| Formula | Space group | Case | Theory | Remark | Result |
|---|---|---|---|---|---|
| cyclo[C(CHC)CHCHCHCHCH]* + * → cyclo[C(CC)CHCHCHCHCH]* + H* over Ru(101̄5) | - | - | optB88-vdW//rev-vdW-DF2 | not checked against measurements | reaction energy (each species adsorbed separately) 0.13 eV |
| Nb₃AsTe₃ | P6₃/m | r2SCAN structure | r2SCAN+SOC | - | product ρλ of resistivity and mean free path (constant mean free path, along a) 101 ×10⁻¹⁶ Ω m²; product ρλ of resistivity and mean free path (constant mean free path, along c) 29.1 ×10⁻¹⁶ Ω m²; product ρλ of resistivity and mean free path (constant mean free path, from the conductivity's mean over directions) 55.5 ×10⁻¹⁶ Ω m² |
| interstitial C atom in a stack of amorphous SiO₂ between two Ru(0001) electrodes, with 1.1 excess O atoms per nm² | - | 1.0 Å from the electrode's outer plane at interface 1, 10.5×10¹³ per cm² | hybrid DFT (HSE06) | one site in one model; run without spin | number of Bader electrons that the electrode gains from the defect -0.62; Bader charge of the C atom -0.65 e |
| amorphous In-Ga-Zn oxide (In:Ga:Zn = 1:3:6) | - | Zn atom (bonded to 5 O; 3.41 Å from the defect) at an O vacancy (charge 0; the missing O was bonded to 1 Ga and 3 Zn; nearest metals Ga at 1.6 Å, Zn at 1.6 Å, Zn at 1.9 Å, Zn at 2.5 Å and Zn at 3.3 Å) | HSE06 on r2SCAN geometries | such values missed their lab check; a learned potential made the glass | quadrupole coupling C_Q of ⁶⁷Zn 15.5 MHz |
| CH₃OH* → CH₂OH* + H* on Rh(111) precovered with 6.0 CO/nm² | - | 1.01 nm² cell | RPBE//rev-vdW-DF2 | not checked against measurements | reaction energy (each species adsorbed separately) 0.25 eV |
| Cr + Rh system (two neutral atoms in free space) | - | lowest electronic state found, head-on collision, by centre-of-mass energy | scalar-relativistic MP2 | not checked against measurements | distance of closest approach (at 100 eV) 1.006 Å; distance of closest approach (at 300 eV) 0.801 Å; distance of closest approach (at 1000 eV) 0.598 Å; distance of closest approach (at 3000 eV) 0.4158 Å |
| EtCpH adsorbed on Al/Ni-terminated NiAl(110) | - | EtCpH: 1-ethylcyclopentadiene | rev-vdW-DF2 | - | zero-point energy change on adsorption 0.01 eV; net Bader charge on the adsorbate -0.24 e; work function change on adsorption (one adsorbate per 0.94 nm²) -0.98 eV; highest harmonic wavenumber of the adsorbate 3101 cm-1 |
| amorphous InGaZnO₄ (a-InGaZnO₄) | - | Ga atom (bonded to 4 O; 3.67 Å from the defect) at interstitial H (charge -1; as H on metal; nearest metals Zn at 1.7 Å, In at 1.9 Å, Zn at 2.7 Å, In at 2.9 Å and Ga at 3.3 Å) | DFT (r2SCAN) | such values missed their lab check; a learned potential made the glass; usually not the lowest form at this charge; includes a lasting rearrangement of the glass | quadrupole coupling C_Q of ⁷¹Ga 24.0 MHz; field-gradient asymmetry η 0.46 |
| amorphous SiO2 with 4.1 OH per nm² | - | reaction [C5H13O2Si]* + Ru(PhEt)(Et-chd) → [C5H13O2Si]Ru(PhEt)* + Et-chd (Ru(PhEt)(Et-chd) = (1-ethyl-1,4-cyclohexadiene)(ethylbenzene)ruthenium) at a full inhibitor layer of trimethoxy(propyl)silane (bound by Si(nPr)(OMe)3 + H* → SiC5H13O2* + CH4O; 2.8 per nm²), 1.45 nm² cell, gas at 10 Pa | transition-state theory on rev-vdW-DF2//r2SCAN+rVV10 | not checked against measurements; crowded by its periodic images; from a constrained structure, not a true saddle; one patch of a glass that a learned potential made; the constraint may raise the top; the slab has a lower form; the true top may be higher; with estimated vibrations | Arrhenius activation energy of the reaction from the adsorbed state (250 °C) 3.10 eV; log10 of the rate constant of the reaction from the adsorbed state in s⁻¹ (250 °C) -16.8 |
| dissociation of adsorbed CH₂C into CHC* and H* on Si-terminated NiSi₂(111) | - | - | r2SCAN+rVV10//rev-vdW-DF2 | the same calculation in rev-vdW-DF2 missed its lab check | activation barrier from the adsorbed reactant 1.44 eV |
| zinc-blende gallium monoarsenide | F4̄3m | vacancy–silicon defect pair (V_As–Si_As), charge +2, atom: Si with 4 Ga at 2.33 to 2.42 Å, part of the defect | HSE06 ΔSCF on r2SCAN geometries | such values missed their lab check; one k-point can split like atoms by about 0.3 eV; the frozen core may make Si's shifts 10 to 20% too large | core-level Si 2p binding-energy shift (relative to Si on Ga's site at charge +1) -2.21 eV |
| aqueous-phase reaction of HF with SiH₂(OH)-Si(SiH₃)₃ (Si cluster model) that breaks the Si-Si bond | - | 3 further explicit waters, etchant at 1 mol/L, associative path | PBE0-D3(BJ)/SMD//B3LYP-D4 | this method missed its lab check | Gibbs energy of the reactant complex relative to the separated reactants (25 °C) 12.0 kJ/mol; Gibbs energy of the first transition state relative to the separated reactants (Si-F forms and 2 H transfers, 25 °C) 53.3 kJ/mol; Gibbs energy of the first intermediate relative to the separated reactants (adduct, 25 °C) 47.5 kJ/mol; Gibbs energy of the second intermediate relative to the separated reactants (with the bond broken and a new group on the center, 25 °C) 43.0 kJ/mol; Gibbs energy of the product complex relative to the separated reactants (25 °C) -63.9 kJ/mol |
| Si₂₇C₁₈O₄₅H₅₄ supercell representing low-k OSG (SiCOH) with 2 terminal methyls per 3 Si | - | one NO molecule, at one cell's lowest site, centred 2.84 Å from the nearest atom of the undisturbed glass, closest contact N to H 2.65 Å, at rest | r2SCAN+rVV10 | the glass is a bond-switching model; the search can miss sites where the gas takes an electron or reacts | harmonic wavenumber of the guest with the glass held still (highest mode) 1990 cm-1; harmonic wavenumber of the guest with the glass held still (2nd highest mode) 100 cm-1; harmonic wavenumber of the guest with the glass held still (3rd highest mode) 90 cm-1; harmonic wavenumber of the guest with the glass held still (4th highest mode) 80 cm-1; harmonic wavenumber of the guest with the glass held still (5th highest mode) 70 cm-1; harmonic wavenumber of the guest with the glass held still (6th highest mode) 50 cm-1 |
| amorphous Ga₂O₃ (a-Ga₂O₃) | - | O atom (bonded to 3 Ga; 3.46 Å from the defect) at interstitial H (charge -1; as a hydroxyl; nearest metals Ga at 2.4 Å, Ga at 2.7 Å, Ga at 2.8 Å, Ga at 2.9 Å and Ga at 3.1 Å) | HSE06 on r2SCAN geometries | such values missed their lab check; a learned potential made the glass; metals trap two of the electrons, and in HSE06 such forms are almost never as stable as charge +1 | quadrupole coupling C_Q of ¹⁷O 4.29 MHz |
| gaseous Ru(C6H6)(chd)⁺ | - | doublet, cation of: (benzene)(1,3-cyclohexadiene)ruthenium | ωB97X-D3(BJ) | - | zero-point energy 6.280 eV |
| a-In–Ga–Zn–O with cation ratio In:Ga:Zn = 3:2:1 | - | In atom (bonded to 5 O; 2.62 Å from the defect) at an O vacancy (charge 0; the missing O was bonded to 3 In and 1 Ga; nearest metals In at 1.4 Å, Ga at 2.1 Å, In at 2.3 Å, In at 2.6 Å and Zn at 3.3 Å) | LAK on r2SCAN geometries | such values missed their lab check, which had only other elements; a learned potential made the glass; it may ionize in a larger cell | quadrupole coupling C_Q of ¹¹⁵In 197 MHz |
| monoclinic hafnium(IV) oxide | P2₁/c | lead incorporated on the hafnium sublattice, net spin 1 μB at charge +1 and 0 μB at charge 0 | DD-r2SCAN | - | mass-weighted displacement ΔQ between the charge states (+1/0) 3.35 amu^½ Å; largest displacement of an atom between the charge states (+1/0) 0.15 Å |
| tetragonal SrTiO3 | I4/mcm | vacancy of O next to a vacancy of Sr, charge +1, spin 1/2, on the O site with 4 Sr and 2 Ti at a mean 2.49 Å, about C1 symmetry, nucleus: Sr with 11 O at 2.58 to 2.82 Å, 2.58 Å from the atom with the most spin | hybrid DFT (HSE06) | this charge is never the stable one; some of the distortion may be the host's own; the isotropic part lacks core polarization | principal ⁸⁷Sr hyperfine value (smallest in size) 5.37 MHz; principal ⁸⁷Sr hyperfine value (middle in size) 6.40 MHz; principal ⁸⁷Sr hyperfine value (largest in size) 7.08 MHz |
| B4 zinc monoxide | - | arsenic incorporated on the oxygen sublattice, charge 0, spin 1/2, about Cs symmetry, nucleus: O with 4 Zn at 1.97 to 1.98 Å, 3.21 Å from the atom with the most spin | r2SCAN on HSE06 geometries | in a test radical the isotropic part was over 25% off the all-electron value | isotropic ¹⁷O hyperfine coupling a -29.4 MHz; axial ¹⁷O hyperfine coupling b (A∥ = a + 2b) -10.4 MHz |
| Al(N(CH₃)₂)2Cl* → Al(N(CH₃)₂)2* + Cl* on the Al-terminated γ-TiAl(110) surface | - | - | r2SCAN+rVV10//rev-vdW-DF2 | this method puts whole depositions too far uphill; the slab's lower magnetic state isn't used | reaction energy (each species adsorbed separately) 0.40 eV |
| Si(001)-(2×1):H surface with SB steps of the rebonded type, bare only at the reaction site | - | reaction GeH4(g) → GeH3* + H* (dissociative adsorption) at two neighbouring rebonded atoms at a step's foot (bare Ge and bare Ge), 4.73 nm² cell | r2SCAN+rVV10 | not checked against measurements | adsorption energy before reaction (negative if bound) -0.29 eV; reaction energy (from the separated reactants to the product) -2.11 eV |
| C₂H₂ on the (111) surface of iridium | - | - | r2SCAN+rVV10//rev-vdW-DF2 | the same calculation in rev-vdW-DF2 missed its lab check on binding energies | harmonic free energy of adsorption at 10 Pa (200 °C) -2.10 eV; harmonic free energy of adsorption at 10 Pa (300 °C) -1.84 eV; harmonic free energy of adsorption at 10 Pa (400 °C) -1.58 eV |
| a-Al₂O₃ (7.2 OH/nm²) | - | reaction O-H* + Hf(NMe2)4 → O-Hf(NMe2)3* + HNMe2 (Hf(NMe2)4 = tetrakis(dimethylamido)hafnium) at a full inhibitor layer of acetylacetone (enol) (bound by Hacac + OH* → C5H7O2* + H2O; 3.6 per nm²), less one molecule per cell,, 1.11 nm² cell, gas at 10 Pa | transition-state theory on rev-vdW-DF2//r2SCAN+rVV10 | not checked against measurements; an unconfirmed saddle; one patch of a glass that a learned potential made; the slab has a lower form; with estimated vibrations | Arrhenius activation energy of the reaction from the adsorbed state (250 °C) 1.49 eV; log10 of the rate constant of the reaction from the adsorbed state in s⁻¹ (250 °C) -6.8; log10 of the reverse rate constant in s⁻¹ (250 °C) 11.4; log10 of the reaction probability per collision (250 °C) -21.0 |
| Al6Re | Cmcm | antisite disorder, long-range order parameter 0.75, where 1 is ordered and 0 random | r2SCAN on PBEsol geometries | the perfect host distorts too | rough share of the projected density of states at the Fermi level (on Al) 38 %; rough share of the projected density of states at the Fermi level (on Re) 62 % |
| (111) surface of silicon with one H atop every top-layer Si atom | - | etch step (*Si)GeH(OH)2 → *SiH + Ge(OH)2(g) (Ge(OH)2 leaving), 1.15 nm² cell | HSE06-D3(BJ)//r2SCAN+rVV10 | r2SCAN+rVV10 missed its lab check on barriers | activation barrier 1.79 eV; reverse barrier (from the adsorbed products) 1.22 eV |
| dissociative electron ionisation of an isolated ScOF molecule into ScF⁺, atomic oxygen and 2 outgoing electrons | - | - | CCSD(T)//ωB97X-D3(BJ) | not checked against measurements; a large triples correction | thermochemical threshold energy at 0 K 13.43 eV |
| a Si dangling bond (backed by two Si and one O) near the interface of Al2O3 on Si(001) | - | 0.6 Å into the Si from interface 1, the upper (001) face of Si against Al2O3, total charge 0, reaction: Si• + H2O → Si-OH + H | r2SCAN+rVV10 | one path at one site in one model; the released atom ends up bonded, not free; an end point may not be fully relaxed; more than one step, with one saddle converged; not checked against measurements | energy of the transition state relative to the neutral dangling bond alone and H2O in the gas -0.13 eV |
| hybrid organosilica glass (SiCOH) with CH₂ substituted for one in four bridging oxygens (simulation cell Si₃₂C₁₆O₄₈H₃₂) | - | one H2O molecule, at one cell's lowest site, centred 2.26 Å from the nearest atom of the undisturbed glass, closest contact H to O 1.95 Å | r2SCAN on r2SCAN+rVV10 geometries | not checked against measurements; the glass is a bond-switching model | solution energy (from the free gas, negative if bound) -0.43 eV |
| gaseous TiCl(OMe) | - | name: chloro(methoxo)titanium | CCSD(T)//ωB97X-D3(BJ) | not checked against measurements | vertical ionization energy 7.41 eV; adiabatic ionization energy 7.17 eV; vertical electron affinity 0.89 eV; adiabatic electron affinity 0.92 eV; anion vertical detachment energy 0.96 eV |
| gas-phase oxygen transfer Ir(EtCp) + N2O → IrO(EtCp) + N2 | - | - | ωB97X-D3(BJ) | - | Hirshfeld charge on the Ir in the first reactant 0.04 e; N-O distance (reacting bond in the second reactant) 1.18 Å; N-O Mayer bond order (reacting bond in the second reactant) 1.74; Hirshfeld charge on the N at the reaction site in the second reactant 0.22 e |
| non-polar orthorhombic (Pbcn) HfO2 with Te on 3.12% of the cation sites | - | stress-free, one quasi-random Hf31TeO64 cell | r2SCAN+rVV10 | not checked against measurements | calculated band gap (counting any defect levels) 3.85 eV |
| aqueous oxidation of the Si-Si bond of Si(OH)-Si at a corner of a ten-atom cage cut from silicon and capped with H, as on a (111) face (a cluster model of silicon) by HO2⁻ | - | 3 further explicit waters, etchant at 1 mol/L, multistep oxidation | B3LYP-D4/C-PCM | this method missed its lab check | Gibbs energy rise at 25 °C (between the two points that set ωB97M-V's barrier) 49.3 kJ/mol |